* non-crystalline Si₃N₄ with surface concentrations [NH₂] = 4.3 nm⁻² and [NH] = 4.3 nm⁻², etch step (*N)2SiF2 + HF(g) → (*N)SiF3 + *NH (HF breaking the Si-N back bond; once the site has reacted with 1 HF), at the Si atom initially bonded to two F (1.59, 1.61 Å) and two N (1.73, 1.75 Å), 1.73 Å bond cleaved, 1.16 nm² surface cell: r²SCAN+rVV10 (remark: its edge-sharing tetrahedra may be unusually reactive; one patch of a glass that a learned potential made; one site of one small amorphous model; the surface is metastable, as it has a lower form) bond length d_Si–F in the product for the bond formed in the reaction 1.59 angstrom, bond length d_N–H in the product for the bond formed in the reaction 1.02 angstrom
* bare Cu(111), benzenethiol adsorbed, 0.88 nm² cell: r²SCAN+rVV10 d(S_ads–Cu_surf), shortest 2.39 angstrom, net Bader charge on the adsorbed molecule 0.06 e